Crystal & Symmetry & Case & Method & Remark & Result \\
\hline
amorphous InGaZnO4 of low density (4.75 g/cm³) & - & Zn atom (bonded to 4 O; 3.41 Å from the defect) at an O vacancy holding one H (charge -1; as H on metal; the missing O was bonded to 2 In, 1 Ga and 1 Zn; nearest metals Ga at 1.7 Å, Zn at 2.6 Å, In at 2.6 Å, In at 3.0 Å and Zn at 3.4 Å) & r²SCAN & not checked against measurements; a learned potential made the glass; it may ionize in a larger cell; metals trap two of the electrons, and in HSE06 such forms are almost never as stable as charge +1; includes a lasting rearrangement of the glass; without the cell's charged background, about 0.2 eV higher per unit of positive charge; with the core hole its sign may differ & initial-state Zn 1s binding energy relative to the average for zinc in the defect-free film -0.17 eV; change in the atom's initial-state Zn 1s binding energy on introducing the defect -0.03 eV \\
reaction of adsorbed NH$_{3}$ with adsorbed Cl to give adsorbed NH$_{2}$ and HCl on the Si-terminated hexagonal MoSi$_{2}$(10$\bar{1}$1) surface & - & - & rev-vdW-DF2 & not checked against measurements & reaction energy with each species adsorbed separately 0.78 eV \\
tetragonal (P42/nmc) ZrO2 with Al on 6.25% of the cation sites, compensating vacancies on 1.56% of the O sites and uncompensated vacancies on 3.12% of the O sites & - & stress-free, one quasi-random Zr30Al2O61 cell & GGA-PBEsol & not checked against measurements & shortest pseudocubic lattice parameter 5.043 Å; intermediate pseudocubic lattice parameter 5.044 Å; largest of the three pseudocubic cell lengths 5.146 Å \\
CH$_{3}$C(CH$_{2}$)OH adsorbate on Cu(111) & - & - & optB88-vdW//rev-vdW-DF2 & the same calculation in rev-vdW-DF2 missed its lab check & energy of adsorption (negative = exothermic) -0.67 eV; formation energy E$_{f}$ with respect to gaseous CH$_{4}$, H$_{2}$O and H$_{2}$ 2.64 eV \\
Se on S's site in free-standing monolayer 1T-HfS2 & - & - & HSE06 & a lower bound, as the guest's own compounds aren't counted; not checked against measurements & defect formation energy in the neutral charge state, Hf-rich limit, elemental solid Se reference -2.32 eV; defect formation energy in the neutral charge state, S-rich limit, elemental solid Se reference 0.34 eV \\
gas-phase reaction MoF(NH$_{2}$)⁻ → MoF⁻ + NH$_{2}$ & - & - & ωB97M-V//ωB97X-D3(BJ) & not checked against measurements; a ground state's spin is unsure & ΔE of dissociation at 0 K 3.43 eV \\
α-quartz SiO2 & P3221 & C on Si's site next to interstitial O, charge -1, spin 1/2, about C1 symmetry, nucleus: C with 4 O at 1.32 to 1.42 Å, part of the defect, 2.77 Å from the atom with the most spin & r2SCAN on HSE06 geometries & this charge is never the stable one & spin-up minus spin-down electron count in the atom's Voronoi cell -0.003 electrons \\
an adlayer of NH2 on Al-terminated θ-CuAl2(001) & - & 1.46 nm² cell & optB88-vdW//rev-vdW-DF2 & not checked against measurements & E$_{form}$ per adsorbate (mean, 0.7 nm⁻², reference states NH$_{3}$(g), H$_{2}$(g)) -1.30 eV; E$_{form}$ per adsorbate (mean, 2.7 nm⁻², reference states NH$_{3}$(g), H$_{2}$(g)) -1.21 eV; E$_{form}$ per adsorbate (mean, 5.5 nm⁻², reference states NH$_{3}$(g), H$_{2}$(g)) -1.10 eV \\
gaseous CuF2 & - & name: copper difluoride & ωB97M-V//ωB97X-D3(BJ) & a ground state's spin is unsure & cation energy change on optimisation from the neutral molecule's geometry -0.03 eV \\
Al(C$_{2}$H$_{5}$)I$_{2}$* on Al-terminated Al$_{3}$Ti(110) & - & - & detailed balance with unit sticking on optB88-vdW//rev-vdW-DF2 & the same calculation in rev-vdW-DF2 missed its lab check on binding energies & lg(k$_{des}$/s⁻¹) at T = 200 °C -3.3; lg(k$_{des}$/s⁻¹) at T = 300 °C 0.4; lg(k$_{des}$/s⁻¹) at T = 400 °C 2.9 \\
solid Ga(C6H15N)Cl3 (C6H15N has SMILES CCN(CC)CC) & - & molecular crystal, space group Pna21, 4 formula units per primitive cell, hypothetical packing copied from the Al analogue, an ordered model of a disordered crystal & r2SCAN+rVV10//rev-vdW-DF2 & the same calculation in rev-vdW-DF2 missed its lab check on differences between like compounds & magnitude of the static lattice energy (vibrations neglected) 114.4 kJ mol⁻¹; subl. enthalpy (298 K, ΔE$_{static}$ − 2RT approximation) 109.4 kJ mol⁻¹ \\
Cu2O & Pn-3m & P on O's site, with the pure elements as reservoirs & r2SCAN with HSE06 band edges & not converged with the cell's size; not checked against measurements & ΔH$_{f}$ (E$_{F}$ = E$_{VBM}$ + E$_{g}$/2) 2.46 eV; preferred defect charge q with the electron chemical potential at mid-gap 0.00 e \\
CuCl$_{2}$ surface with (001) orientation & - & reaction CuH2* → Cu vacancy + CuH2(g) at a top Cu atom (originally bonded to 4 Cl), 1.67 nm² cell & RPBE//r2SCAN+rVV10 & not checked against measurements; a lower magnetic state may exist; a state may be metastable; an electron also moves, which the equation doesn't show; electrons also move or pair; includes a rearrangement of the surface; its electronic state is in doubt & desorption energy of the volatile etch product 3.71 eV \\
electron-impact ion-pair formation from gas-phase CFBrI giving CBrI⁺ and F⁻ & - & - & B2GP-PLYP-D3(BJ)//ωB97X-D3(BJ) & not checked against measurements & thermodynamic threshold energy at 0 K 9.22 eV \\
polar orthorhombic (Pca21) Hf0.5Zr0.5O2 with Y on 6.25% of the cation sites, compensating vacancies on 1.56% of the O sites and uncompensated vacancies on 1.56% of the O sites & - & stress-free, one quasi-random Hf15Zr15Y2O62 cell & r2SCAN+rVV10 & - & mass per unit volume 8.002 g/cc; effective IR-active phonon frequency 304 cm^-1 \\
amorphous indium gallium zinc oxide with an atomic ratio of In:Ga:Zn = 2:1:1 & - & O atom (bonded to 2 In and 1 Ga; to 3 In and 1 Ga without the defect; 3.72 Å from the defect) at an O vacancy (charge +2; the missing O was bonded to 3 In and 1 Zn; nearest metals Zn at 2.1 Å, In at 2.2 Å, In at 2.8 Å, In at 2.9 Å and Ga at 3.1 Å) & r²SCAN & not checked against measurements; a learned potential made the glass; includes a lasting rearrangement of the glass; without the cell's charged background, about 0.2 eV higher per unit of positive charge; with the core hole its sign may differ & initial-state O 1s binding energy relative to the average for oxygen in the defect-free film 0.25 eV; change in the atom's initial-state O 1s binding energy on introducing the defect -0.03 eV \\
Ir(111)-(2×2) with 0.25 ML of O in fcc sites & - & surface O atom (bonded to Ir, and to C and Al of the adsorbate; 0.9 Å above the adsorbate-free surface's top heavy atom) beside reacted AlMe2(OiPr) (split into C4H10AlO (on Ir and O) and CH3 (on O)), coverage 0.98 per nm² & RPBE ΔSCF on r2SCAN+rVV10 geometries & its lab check passed, but had no case like this; other products may be lower & Fermi-referenced O 1s XPS binding energy calibrated to a single measured peak 531.14 eV \\
TS1 (TiF$_{3}$-OTi(OH)$_{3}$ + HCl, Ti–O cleavage, TiO$_{2}$ cluster model, aq.) & - & 3 further explicit waters, etchant at 1 mol/L, its parts already together, a path on which the metal first binds the new group; at this point: Ti-Cl forms & B3LYP-D4/C-PCM & - & Ti–O distance to the leaving group 1.744 Å; absolute value of the imaginary frequency 58 cm^-1; forming Ti–Cl bond distance 3.448 Å; forming bond–leaving group bond angle 76 deg \\
product complex of the vapor-phase ligand redistribution WF$_{6}$ + AlH(CH$_{3}$)$_{2}$ → WHF$_{5}$ + Al(CH$_{3}$)$_{2}$F & - & singlet & ωB97X-D3(BJ) & - & entropy relative to the separated reactants at 298 K and 1 bar -163.0 J/(mol K); bond length d_F–Al of the additional bond between the two reacting species 1.85 Å; F-Al Mayer bond order (extra bond between the reactants) 0.52; Hirshfeld charge of the first reactant fragment -0.13 e \\
B-niobium pentoxide & No. 15 & Cr$_\text{Nb}$ & r²SCAN & - & unpaired-spin count for q = +1 0.0; unpaired-spin count for q = 0 1; unpaired-spin count for q = -1 2; unpaired-spin count for q = -2 3; local magnetic moment on the Cr atom in charge state 0, within its PAW sphere 1.06 Bohr magnetons; local magnetic moment on the Cr atom in charge state -1, within its PAW sphere 1.86 Bohr magnetons \\
the gas-phase dissociation SiMe2Cl → SiMeCl + CH3 & - & - & r2SCAN-D4//ωB97X-D3(BJ) & not checked against measurements & bond dissociation energy at 0 K 2.51 eV \\
cubic yttrium oxide & - & Pd$_\text{Y}$, on the 8a site with 6 O neighbours at a mean 2.28 Å & DD-RSH-CAM & less sure for a partly filled d or f shell; a charge may not be stable; the host's gap may be too wide & charge-state transition level (+/0) referenced to the VBM 2.83 eV; donor ionization energy (+/0) 4.25 eV; acceptor ionization energy (0/-) 2.94 eV; charge-state transition level (0/-) under the CBM 4.14 eV \\
wurtzite AlN co-doped with Zn (12.5% of cation sites) and W (4.17% of cation sites) & - & stress-free, one quasi-random Al40Zn6W2N48 cell, single domain & r2SCAN+rVV10 & not checked against measurements & stiffness coefficient C11 363 GPa; stiffness coefficient C12 137 GPa; stiffness coefficient C13 110 GPa; stiffness coefficient C33 324 GPa; stiffness coefficient C44 104 GPa \\
3R-molybdenum disulfide & No. 160 & Fe$_\text{i}$ & r2SCAN+rVV10 & a lower state may be missing & local magnetic moment on the Fe atom in charge state +1, within its PAW sphere 2.70 Bohr magnetons; local magnetic moment on the Fe atom in charge state 0, within its PAW sphere 1.91 Bohr magnetons; local magnetic moment on the Fe atom in charge state -1, within its PAW sphere 1.23 Bohr magnetons \\
α-quartz GeO2 & P3121 & As on O's site & HSE06 & not checked against measurements & zero-phonon energy for hole capture at a centre of charge -1 4.56 eV; Franck–Condon shift for hole capture at charge -1 1.18 eV; average phonon energy for hole capture in charge state -1 51 meV; S (Huang–Rhys, lower bound) for h⁺ capture at q = -1 23.0; classical barrier ΔE$_{b}$ for non-radiative hole capture in the -1 charge state 2.42 eV; emission peak energy for radiative hole capture in charge state -1 3.38 eV \\
clean AlN(000-1)-2×2 with Al adatoms & - & reaction Ga(CH3)3(g) → Ga(CH3)2* + CH3* (dissociative adsorption; Ga(CH3)2 goes to the N rest atom and CH3 to the Al adatom) at an adatom and the nearest rest atom (bare Al and bare N), 1.00 nm² cell & r2SCAN+rVV10 & this method missed its lab check on barriers & energy barrier measured from the adsorbed state 0.13 eV; relative energy of the transition state (zero = separated reactants) -2.80 eV; reverse activation barrier E$_{a}$(rev) 0.73 eV \\
alpha-cobalt & - & Ni$_\text{Co}$ & GGA-PBEsol & the same calculation in RPBE missed its lab check & lowest principal value of the force dipole tensor (positive when it dilates the crystal) -0.2 eV; intermediate eigenvalue of the elastic dipole tensor (positive for lattice expansion) 0.2 eV; P$_{1}$ (elastic dipole principal values ordered P$_{1}$ ≥ P$_{2}$ ≥ P$_{3}$, positive for dilatation of the crystal) 0.2 eV \\
diamond-cubic Ge & Fd-3m & Li on Ge's site, charge -3, Li relaxed off the site, like an interstitial beside a vacancy, no free-carrier scattering & HSE06 (partly with r2SCAN force constants) + T-matrix and Boltzmann transport & the same calculation in r2SCAN missed its lab check on dopants that give free carriers; rough, as it's largely extrapolated to long waves; rough, as its electronic state depends on the k-points; rough, as an atom is too loosely held to be harmonic & κ$_{L}$ at room temperature with 1 × 10²¹ defects/cm³ 7.76 W/mK \\
amorphous indium gallium zinc oxide with an atomic ratio of In:Ga:Zn = 1:1:4 & - & O atom (bonded to 1 In and 3 Zn; 2.93 Å from the defect) at an O vacancy (charge 0; the missing O was bonded to 2 In and 2 Zn; nearest metals In at 1.8 Å, In at 2.2 Å, Zn at 2.4 Å, Zn at 3.0 Å and Zn at 3.4 Å) & LAK on r2SCAN geometries & such values missed their lab check; a learned potential made the glass; it may ionize in a larger cell & ¹⁷O quadrupolar coupling constant C_Q 1.99 MHz \\
zinc-blende SiGe & F-43m & interstitial O, an ordered alloy, charge 0, atom: Ge with 4 Si at 2.35 to 2.41 Å and 1 O at 2.88 Å, 2.9 Å from the defect & r2SCAN ΔSCF & such values missed their lab check; one k-point can split like atoms by about 0.3 eV & initial-state Ge 2p binding-energy shift with respect to the pristine crystal -0.18 eV; core-hole screening component of the germanium 2p XPS chemical shift vs. the defect-free crystal -0.03 eV \\
zinc blende Al0.75Sc0.25N with Be on 4.17% of the cation sites and O on 4.17% of the anion sites & - & stress-free, one quasi-random Al34Sc12Be2N46O2 cell & r2SCAN+rVV10 & - & N effective coordination number 3.8; average bond length of N 1.921 Å; O effective coordination number 2.8; average bond length of O 1.893 Å \\
iridium oxide (IrO$_{2}$) & No. 136 & Ru$_\text{i}$ & PBEsol on r2SCAN geometries & not checked against measurements & Ru defect formation energy (reference: elemental bulk Ru) 5.00 eV \\